{"formula": "AlInMgF6", "sg": "P312", "xc": "DFT (r2SCAN)", "isochoric specific heat at 298 K [J/(g K)]": 0.649}
{"formula": "TlCuSeO5H", "sg": "P21/m", "xc": "r2SCAN+rVV10", "isochoric specific heat at 298 K [J/(g K)]": 0.377}
{"formula": "ZnGa2Se4 (zinc gallium selenide)", "sg": "P-42m", "xc": "DFT (r2SCAN)", "isochoric specific heat at 298 K [J/(g K)]": 0.317}
{"formula": "CuRb3O2", "sg": "P21/c", "xc": "DFT (r2SCAN)", "isochoric specific heat at 298 K [J/(g K)]": 0.390}
{"formula": "ULi7O6", "sg": "R3", "xc": "r2SCAN+U", "isochoric specific heat at 298 K [J/(g K)]": 0.678}
{"formula": "MnCrO4 (manganese chromate)", "sg": "Cmcm", "xc": "r2SCAN+U", "isochoric specific heat at 298 K [J/(g K)]": 0.644}
{"formula": "AlCa3Na3Sb4", "sg": "P63mc", "xc": "r2SCAN+rVV10", "isochoric specific heat at 298 K [J/(g K)]": 0.373}
{"formula": "NaNdS2O8", "sg": "P-1", "xc": "DFT (r2SCAN)", "isochoric specific heat at 298 K [J/(g K)]": 0.553}
{"formula": "hexagonal Gd2O2S", "sg": "P-3m1", "xc": "DFT (r2SCAN)", "isochoric specific heat at 298 K [J/(g K)]": 0.283}
{"formula": "Eu(SCN)2 (europium(II) thiocyanate)", "sg": "C2/c", "xc": "DFT (r2SCAN)", "isochoric specific heat at 298 K [J/(g K)]": 0.487}
{"formula": "AuAsS", "sg": "Pca21", "xc": "r2SCAN+rVV10", "isochoric specific heat at 298 K [J/(g K)]": 0.227}
{"formula": "Ti(IO3)4 (titanium(IV) iodate)", "sg": "P-1", "xc": "r2SCAN+rVV10", "isochoric specific heat at 298 K [J/(g K)]": 0.433}